formula, space group, theory, r2SCAN electronic dielectric constant, experiment
powellite (calcium molybdenum oxide), -, r²SCAN, 3.75, -
stillwellite-type LaSiBO5, P31, r²SCAN, 3.27, -
orthorhombic Mg3SeS2, Immm, r²SCAN, 5.18, -
hexagonal Al3VN4, P63/mmc, r²SCAN, 9.73, -
cubic Hg3ZnS4, P-43m, r²SCAN, 8.70, -
rhombohedral AlSiP, R3m, r²SCAN, 9.04, -
ZnSn(BO3)2, R-3, r²SCAN, 3.47, -
monoclinic ZnGa2SnAs2P2, C2, r²SCAN, 11.02, -
tetragonal AgZn2AlTe4, I-42m, r²SCAN, 7.81, -
LiBaScS3, Cmcm, r²SCAN, 5.68, -
BaPbZr2O6, R3, r²SCAN, 5.00, -
hexagonal InAl2Sb3, P63mc, r²SCAN, 11.11, -
rhombohedral La2MgSiO6, R-3, r²SCAN, 4.36, -
Cs6TlPb5Br18, P-1, r²SCAN, 4.87, -
monoclinic Ba4Ga2HfTeO12, C2/m, r²SCAN, 4.30, -
monoclinic OsSi2P4, Cm, r²SCAN, 13.86, -
cubic beryllium aluminum oxide (BeAl2O4), Fd-3m, r²SCAN, 2.99, -
monoclinic Zn2Be3Te5, P21, r²SCAN, 7.21, -
tetragonal MgZnO2, P4/mmm, r²SCAN, 3.88, -
tetragonal Ca2SnTe3, I4/mmm, r²SCAN, 13.99, -
tetragonal KGaTe2, I4/mcm, r²SCAN, 6.87, -
kesterite Cu2ZnGeS4, I-4, r²SCAN, 8.19, "Cu2ZnGeS4 (phase not stated): electronic permittivity 6.3 (Sellmeier extrapolation to infinite wavelength, spectroscopic ellipsometry)"
trigonal CdI, P-3m1, r²SCAN, 5.17, -
monoclinic NaLi2CaAlSiN4, Pc, r²SCAN, 4.31, -